Within r2SCAN+rVV10, a neutral Nb vacancy defect (VNb) in tetragonal GaNiNb₄ (P4/mcc, no. 124) (24-atom supercell, elemental reference states) is found to have an energy of formation of 3.60 eV.
Within r2SCAN meta-GGA, a neutral Cu vacancy defect (VCu) in tetragonal CuAu₂Pd₅ (I4/mmm, no. 139) (32-atom supercell, elemental reference states) is found to have an energy of formation of 1.16 eV.
Within vdW-DF-C09, neutral La on the Ru site (LaRu) in tetragonal RuNiLaGe₂ (I4̄m2, no. 119) (25-atom supercell, elemental reference states) (remark: doubtful: it includes the strain energy of another functional's geometry) is found to have an energy of formation of 1.54 eV.
A neutral Mg vacancy (10-fold site) in Mg6AuBi2 (P-62m) (27-atom cell, from the pure elements) was studied in rMS-RPBEl (remark: doubtful: it includes the strain energy of another functional's geometry), where its energy of formation equals 1.29 eV.
Within r2SCAN meta-GGA, a neutral native Cr interstitial (Crᵢ) in orthorhombic CrInCuS₄ (Imma, no. 74) (28-atom supercell, elemental reference states) is found to have an energy of formation of -2.37 eV.
Within BLYP, neutral Ar in an interstitial position (Arᵢ) in trigonal InMgCa (P31m, no. 157) (27-atom supercell, elemental reference states) (remark: doubtful: it includes the strain energy of another functional's geometry) is found to have an energy of formation of 3.83 eV.
Within optB88-vdW, a neutral Zr vacancy defect (VZr) in trigonal ordered Hf₀.₅Zr₀.₅SeTe (P3̄m1, no. 164) (48-atom supercell, elemental reference states) (remark: doubtful: it includes the strain energy of another functional's geometry) is found to have an energy of formation of 5.01 eV.
A neutral Al vacancy defect (VAl) in tetragonal Al₂FeB₂ (P4/mbm, no. 127) (40-atom supercell, elemental reference states) was studied in SevenNet-l3i5 (machine-learned potential), where its energy of formation equals 1.71 eV.
Within PET-MAD-S 1.6 (machine-learned potential), a neutral Zr vacancy defect (VZr) in trigonal Ti₂ZrN₃ (P3̄m1, no. 164) (48-atom supercell, elemental reference states) is found to have an energy of formation of 2.53 eV.
Within DFT (PBEsol), a neutral Li vacancy defect (VLi) (site 2 of 2) in trigonal CuLi₂As (P3̄m1, no. 164) (32-atom supercell, elemental reference states) is found to have an energy of formation of 0.85 eV.
Neutral K on the In site (KIn) in monoclinic InNaK₂As₂ (C2/c, no. 15) (24-atom supercell, elemental reference states) was studied in r2SCAN meta-GGA, where its energy of formation equals 2.37 eV.
Within r2SCAN meta-GGA, a neutral Be vacancy defect (VBe) in tetragonal Be₂SrPAs (I4mm, no. 107) (25-atom supercell, elemental reference states) is found to have an energy of formation of 2.01 eV.
Within HSE06 hybrid DFT, a neutral Mo vacancy defect (VMo) (site 1 of 4) in triclinic MoO₃ (P1, no. 1) (supercell size: 32 atoms, chemical potential limit: Mo-rich) (remark: doubtful: it includes the strain energy of another functional's geometry) is found to have an energy of formation of 10.97 eV.
A neutral native Sb interstitial (Sbᵢ) in monoclinic AlGa₅As₂Sb₄ (Pm, no. 6) (24-atom supercell, elemental reference states) was studied in PET-MAD-S 1.6 (machine-learned potential), where its energy of formation equals 3.53 eV.
A neutral Ag vacancy defect (VAg) (site 3 of 3) in monoclinic SnZn₆Ag₆ (C2/m, no. 12) (26-atom supercell, elemental reference states) was studied in HSE06 hybrid DFT (remark: doubtful: it includes the strain energy of another functional's geometry), where its energy of formation equals 0.71 eV.
A neutral Y vacancy defect (VY) in rhombohedral Y₂Mg₉Sr (R3̄m, no. 166) (48-atom supercell, elemental reference states) was studied in r2SCAN+SOC (remark: doubtful: it includes the strain energy of another functional's geometry), where its energy of formation equals 2.10 eV.
Neutral Al on the Co site (AlCo) in trigonal Al₃Co₂RhHf₃ (P31m, no. 157) (27-atom supercell, elemental reference states) was studied in AM05 (remark: doubtful: it includes the strain energy of another functional's geometry), where its energy of formation equals 0.31 eV.
A neutral Sr vacancy defect (VSr) (site 2 of 2) in rhombohedral ordered Sr₂NBr₀.₅I₀.₅ (R3̄m, no. 166) (32-atom supercell, elemental reference states) was studied in DFT-LDA (remark: doubtful: it includes the strain energy of another functional's geometry), where its energy of formation equals 5.40 eV.
Neutral Y on the In site (YIn) (site 1 of 2) in rhombohedral In₂YKI₆ (R3, no. 146) (30-atom supercell, elemental reference states) was studied in r2SCAN meta-GGA, where its energy of formation equals -0.36 eV.
Neutral Y on the Zn site (YZn) (14-fold site) in rhombohedral Zn₄Y₃Mg (R3̄m, no. 166) (32-atom supercell, elemental reference states) was studied in DFT-LDA (remark: doubtful: it includes the strain energy of another functional's geometry), where its energy of formation equals 1.32 eV.
Within N12, a neutral O vacancy defect (VO) (next to 2 Ir and 1 Ru) in orthorhombic IrRuO₄ (Cmmm, no. 65) (24-atom supercell, elemental reference states) is found to have an energy of formation of 3.45 eV.
Neutral Ti on the Sc site (TiSc) (next to 4 Ti and 8 Zr) in tetragonal ordered ScHf₀.₅Zr₂Ti₀.₅ (P4/mmm, no. 123) (32-atom supercell, elemental reference states) was studied in HSE06 hybrid DFT (remark: doubtful: it includes the strain energy of another functional's geometry), where its energy of formation equals -0.02 eV.
Within r2SCAN+rVV10, a neutral native Se interstitial (Seᵢ) in orthorhombic ordered WSe₁.₅Te₀.₅ (Pmm2, no. 25) (24-atom supercell, elemental reference states) is found to have an energy of formation of 2.78 eV.
A neutral Ru vacancy defect (VRu) in hexagonal Ru₃Sc₃Ge₂Si (P6̄2m, no. 189) (27-atom supercell, elemental reference states) was studied in r2SCAN meta-GGA, where its energy of formation equals 2.49 eV.